{"compound": "LiSr2Nb3O10", "space_group": "C2", "method": "r²SCAN", "energy above hull [meV/atom]": 38, "cohesive energy [eV/atom]": 6.35, "density [g/cm³]": 4.82}
{"compound": "Ti2Pt2InSb", "space_group": "I-42d", "method": "HSE06", "computed least direct gap [eV]": 1.28, "computed band gap with spin-orbit coupling [eV]": 1.23, "computed least direct gap with spin-orbit coupling [eV]": 1.23}
{"compound": "BaCu2Ga3", "space_group": "P6/mmm", "method": "r²SCAN", "interband ε2 (0.5 eV)": 22, "interband ε2 (0.75 eV)": 22, "interband ε2 (1 eV)": 39, "interband ε2 (1.25 eV)": 47, "interband ε2 (1.5 eV)": 31, "interband ε2 (2 eV)": 18}
{"compound": "Tl₂Cr₂TeS₆", "space_group": "No. 12", "method": "HSE06", "computed band gap [eV]": 1.04}